TaSi3C4 (Amm2) / revTPSS (remark: doubtful: it includes the strain energy of another functional's geometry) / ΔE_f -0.03 eV per atom
Hf2CoAl4 (Cm) / PBEsol / ΔE_f -0.28 eV per atom
ScHfAl4 (F-43m) / r2SCAN / ΔE_f -0.52 eV per atom
Ag3AsSSe3 (Cm) / r2SCAN (remark: doubtful: it includes the strain energy of another functional's geometry) / ΔE_f -0.10 eV per atom
ScB4P5 (I-4) / HSE06 / ΔE_f -0.29 eV per atom
InAl5B2N8 (P3m1) / r2SCAN / ΔE_f -1.07 eV per atom
AgLi2PSe4 (I-42m) / PET-MAD-S 1.6+D3(BJ) (machine-learned potential) / ΔE_f -0.66 eV per atom
SrTa2Sb2O11 (Cm) / rSCAN (remark: doubtful: it includes the strain energy of another functional's geometry) / ΔE_f -2.38 eV per atom
RuPt3Al4 (P4/mmm) / LDA / ΔE_f -0.94 eV per atom
Ti2TaIr (P4_2/mmc) / PBEsol / ΔE_f -0.57 eV per atom
Sr2HfBiO6 (P-1) / r2SCAN / ΔE_f -2.82 eV per atom
CaNi4Sb2 (R-3m) / MS1 (remark: doubtful: it includes the strain energy of another functional's geometry) / ΔE_f -0.35 eV per atom
LaIrAl6 (P4/mmm) / LDA / ΔE_f -0.54 eV per atom
Sn4Cd4SeSTe6 (P-1) / PET-MAD-S 1.6 (machine-learned potential) / ΔE_f -0.38 eV per atom
1T-TiS2 / r²SCAN+rVV10 / ΔE_f -1.57 eV per atom [experiment: formation enthalpy = -407.1 kJ/mol (298 K)]
MgScPdNi (F-43m) / r²SCAN-L / ΔE_f -0.55 eV per atom